DFT results

We ran SevenNet-0 (machine-learned potential) on V<sub>7</sub>Rh (I4/mmm) (remark: without LO-TO splitting) and found that its highest zone-center phonon is 222 cm-1. When MnAl<sub>5</sub> (P6<sub>3</sub>22) is calculated with PET-OMat-S (machine-learned potential) (remark: without LO-TO splitting), the highest zone-center phonon is 415 cm-1.